DFT results

- Ni3 Pd1 Pt4 Si4 (I-42m): mBEEF (remark: doubtful: it includes the strain energy of another functional's geometry) PtNiSi–PtPdSi mixing energy (P4/nmm endmembers as reference) 12.23 meV/atom
- Pt2NiPdSi2 (P-4m2): RPA@r²SCAN PtNiSi–PtPdSi mixing energy (P4/nmm endmembers as reference) 13.93 meV/atom